Computed values

compound; system; theory; maximum C-Rh-C angle [°]
gaseous RhBr(CO)3⁻; doublet, anion of: bromotricarbonylrhodium; ωB97X-D3(BJ); 144